DFT results

B1WC predicts that Sn3SbO4F3 [R3] has a computed lowest direct bandgap of 3.997 eV.

DFT-HSE06 gives Mg6In2O [P4/mmm] a bulk modulus B0 of 52 GPa.